First-principles data

* Ba2Pt2In in Immm: r²SCAN (remark: metallic, and in good metals electrons carry most of the heat) bulk over shear modulus 2.77, longitudinal sound speed 3.04 km/s, transverse sound speed 1.50 km/s, mean sound speed 1.68 km/s, Debye temperature 166 K, minimum lattice thermal conductivity 0.37 W/(m K)
* C4H10ClNO in P-1: r²SCAN+rVV10 shifted to the HSE06 gap onset of direct absorption at 1 per μm 7.12 eV, computed onset above band gap 0.21 eV, onset of direct absorption at 10 per μm 7.30 eV, direct absorption at 589 nm 0.00 per μm, efficiency of an ideal solar cell 0.5 μm thick by direct absorption 0.0 %
* Ba₁₁Cd₆Sb₁₂ (barium cadmium antimonide) in #12: r²SCAN+rVV10 elastic constant (C46) 1.6 GPa
* Ba-Sc-Zn compound Ba₃ScZn₄ in #123: r²SCAN interband ε2 (3 eV) 7.1, interband ε2 (5 eV) 4.4
* C₆H₆BFO₂ in #14: r²SCAN+rVV10 hole mass (along b) 1.8 m_e, hole mass (along a) 9.8 m_e
* Au-Zn-Al compound Au₇Zn₂Al in #156: r²SCAN field gradient Vzz (Al) 1.88 ×10²¹ V/m², field gradient's asymmetry (Al) 0.00, quadrupole coupling size (Al) 6.66 MHz, highest NQR line (Al) 2.00 MHz
* Ti4V2O9 in Cc: r²SCAN Curie Weiss temperature -466 K
* V-Ru-Ir compound V₄Ru₅Ir in #12, 193Ir Mössbauer effect: r²SCAN isomer shift against Ir metal (Ir) 1.44 mm/s
* Mn₆NiGaN₂ (manganese nickel gallium nitride) in #225: r²SCAN shear modulus 93.6 GPa, Young's modulus 232 GPa, Poisson ratio 0.24, density 6.67 g/cm³, hydrostatic bulk modulus 147 GPa, universal anisotropy index 0.07
* Co-Ni-Pt compound CoNiPt in #11: r²SCAN states at the Fermi level 0.95 per eV per atom
* Sr2RhIr3Ga4 in P-4m2: r²SCAN (remark: metallic, and in good metals electrons carry most of the heat) bulk over shear modulus 3.00, longitudinal sound speed 4.18 km/s, transverse sound speed 2.01 km/s, mean sound speed 2.26 km/s, Debye temperature 252 K, minimum lattice thermal conductivity 0.64 W/(m K)
* CdAsP in #24: r²SCAN nearest neighbours (As–P) 2.33 Å, nearest neighbours (Cd–P) 2.62 Å
* AgVS₂ (silver vanadium sulfide) in #194: r²SCAN states at the Fermi level 0.036 per eV per atom
* CuRhSnS4 in Imma: r²SCAN hole mass (along a) 0.49 m_e, hole mass (along c) 1.6 m_e, hole mass (along b) 2.4 m_e
* Nd₅Ru₁₉P₁₂ (neodymium ruthenium phosphide) in #189: r²SCAN electrons per atom (filled shells, Nd 5d) 2.3, band centre from the Fermi level (filled shells, Nd 5d) -2.79 eV, electrons per atom (filled shells, Ru 4d) 7.4, band centre from the Fermi level (filled shells, Ru 4d) -2.56 eV, electrons per atom (filled shells, P 3p) 3.3, band centre from the Fermi level (filled shells, P 3p) -4.96 eV
* Sc-Ta-Fe-Co compound ScTaFeCo in #216: r²SCAN mean Bader basin volume (Sc) 9.7 Å³, mean Bader basin volume (Ta) 16.4 Å³, mean Bader basin volume (Fe) 16.3 Å³, mean Bader basin volume (Co) 16.2 Å³
* Mg₅SeS₄ in #139: r²SCAN bulk modulus 76 GPa
* ScFe₂RuC (scandium iron ruthenium carbide) in #123: r²SCAN nearest neighbours (Fe–C) 1.96 Å, nearest neighbours (Ru–C) 2.03 Å, nearest neighbours (Sc–Ru) 2.77 Å
* Mn-Co-Al compound MnCoAl₂ in #123: r²SCAN states at the Fermi level 0.33 per eV per atom
* Cr-Rh-Pt compound CrRh₁₂Pt₃ in #123: r²SCAN mean field temperature 660 K, Curie Weiss temperature 660 K, magnon bandwidth 209 meV
* Ca-Cu-Sn compound Ca₃CuSn₃ in #12: r²SCAN mean Bader basin volume (Ca) 15.5 Å³, mean Bader basin volume (Cu) 21.4 Å³, mean Bader basin volume (Sn) 39.7 Å³
* Sc2Co17C2 in C2/m: r²SCAN magnetisation 1.38 T, spin polarisation at Fermi level -53 %
* Y(SO₄)(OH) (yttrium hydroxysulfate) in #14: r²SCAN elastic constant (C11) 153 GPa, elastic constant (C12) 55.8 GPa, elastic constant (C13) 55.7 GPa, elastic constant (C22) 97.3 GPa, elastic constant (C23) 23.5 GPa, elastic constant (C33) 142 GPa
* Mg₂MnWO₆ (magnesium manganese tungsten oxide) in #146: r²SCAN+U electron density of states mass 7.7 m_e, effective density of conduction states at 300 K 5.3e+20 per cm³, distance to the next conduction band of its spin 0.05 eV, hole mass 6.9 m_e, hole density of states mass 12 m_e, effective density of valence states at 300 K 1e+21 per cm³